Bi2NiTiO6 [R3] | r2SCAN+U | atomic volume: 12.5 Å³/atom